Simulation summary

| compound | system | theory | remark | result |
|---|---|---|---|---|
| amorphous HfO2 film on amorphous SiO2 | interstitial H (charge -1; 2.9 Å into the amorphous HfO2 from the interface; nearest its centre are H at 0.0 Å, Hf at 1.9 Å and Hf at 2.1 Å) in a stack | PBEsol on HSE06 geometries | atoms' shifts narrowly missed their lab check; one small model of the interface; includes a wider rearrangement of the stack | initial-state Hf 4f binding-energy shift caused by the defect (one atom 1.9 Å from the defect's centre) -0.32 eV; initial-state Hf 4f binding-energy shift caused by the defect (one atom 2.1 Å from the defect's centre) -0.21 eV; initial-state O 1s binding-energy shift caused by the defect (one atom 2.1 Å from the defect's centre) -0.41 eV; initial-state O 1s binding-energy shift caused by the defect (one atom 2.2 Å from the defect's centre) -0.29 eV; initial-state O 1s binding-energy shift caused by the defect (one atom 2.3 Å from the defect's centre) -0.54 eV; initial-state Hf 4f binding-energy shift caused by the defect (one atom 2.4 Å from the defect's centre) -0.04 eV |
| non-crystalline HfO2 on top of a single WSe2 monolayer | interstitial H (charge -1; 1.2 Å into the amorphous HfO2 from the interface; nearest its centre are H at 0.0 Å, Hf at 1.9 Å and O at 2.6 Å) in a stack | PBEsol on HSE06+D3(BJ) geometries | atoms' shifts narrowly missed their lab check; one small model of the interface | initial-state Hf 4f binding-energy shift caused by the defect (one atom 1.9 Å from the defect's centre) -0.82 eV; initial-state O 1s binding-energy shift caused by the defect (one atom 2.6 Å from the defect's centre) -0.57 eV; initial-state O 1s binding-energy shift caused by the defect (one atom 2.7 Å from the defect's centre, the lower in value of 2 sorts there) -0.36 eV; initial-state O 1s binding-energy shift caused by the defect (mean over 2 atoms 2.7 Å from the defect's centre, the higher in value of 2 sorts there) -0.26 eV; initial-state Se 3d binding-energy shift caused by the defect (one atom 2.9 Å from the defect's centre) -0.21 eV; initial-state Hf 4f binding-energy shift caused by the defect (one atom 3.3 Å from the defect's centre) -0.12 eV |